DFT results

monoclinic Ca2Pt3O8 in C2/m, monoclinic, 600 K by DFT (r2SCAN) -> median speed (heat carriers along the best direction) 2.1 km/s, median lifetime (heat carriers along the best direction) 9.1 ps
Mg2NiWO6 in R3 by r2SCAN+U (remark: without LO-TO splitting) -> top optical phonon 816 cm-1
orthorhombic BaSi6N8 in Imm2, orthorhombic, electrons in the conduction band by HSE06+SOC -> highest power factor over relaxation time (300 K) 7.8 ×10¹⁰ W/(m K² s), highest power factor over relaxation time (600 K) 17 ×10¹⁰ W/(m K² s), highest power factor over relaxation time (900 K) 24 ×10¹⁰ W/(m K² s)
tetragonal MgZnSe2 in P-4m2, tetragonal, free holes by PBEsol on HSE06 bands+SOC -> drift mobility at 300 K 34 cm²/(V s), weighted mobility at 300 K 50 cm²/(V s), diffusion coefficient at 300 K 0.88 cm²/s, momentum relaxation time at 300 K 19 fs, acoustic branches share of resistance to nearest 5 percent 10, conductivity mass at 300 K 0.96 m_e